[PBE+U] Sr3MnIrO6 (R-3c): net moment = 0.4 μB per atom
[HSE] InScN2 (P3m1, No. 156), (0001) plane strained biaxially by +2.4%: calculated smallest direct gap = 2.266 eV
[MACE-MPA-0 (machine-learned potential)] B6NP3Sb2 (P3m1, No. 156): volume = 13 Å³ per atom
[GGA-PBE] zinc-blende AlP (F-43m, No. 216), (001) plane strained biaxially by +1%: volume = 21 Å³ per atom
[GGA-PBE] NbHfGe2O8 (I-4, No. 82): energy of formation = -2.2 eV per atom
[r²SCAN] hexagonal GeSb4Te7 (remark: doubtful: the gap is so narrow that the bands may be crossed or inverted): calculated band gap = 0.1 eV [experiment: GeSb4Te7 (amorphous): optical gap 0.5 eV (film, optical transmission)]
[rev-vdW-DF2] MgPbS2 (R3m, No. 160): hole mass (harmonic mean over directions) = 0.767 m_e
[PBE+U] åkermanite-type MnBa2Ge2O7: net moment = 0.0 μB per atom
[GGA-PBE] AgHf2 (I4/mmm, No. 139): lowest optical phonon at the zone centre (negative if imaginary) = 105.1 cm⁻¹
[HSE06@PBE] In3P2As (Imm2, No. 44): calculated band gap = 0.9 eV
[PET-MAD-S 1.6 (machine-learned potential)] TlAsF6 (R-3): volume = 15 Å³ per atom
[LDA] Co6RhRu (Pmm2, No. 25), [010], [001] shear strain component = +5.4%: net moment = 1.1 μB per atom
[GGA-PBEsol] HfZr (P-3m1): density of states within about 0.2 eV of the Fermi level = 0.913 states/eV per atom, mean Fermi velocity = 3.247 10⁵ m/s
[GGA-PBE] Hg2AsBr (R-3m): energy of formation = -0.1 eV per atom
[GGA-PBE] NiCo2IrSi8 (R3m, No. 160): energy of formation = -0.4 eV per atom
[GGA-PBEsol] Sc3Al2N5 (Immm): longest distance from N to its first shell of neighbours = 2.244 Å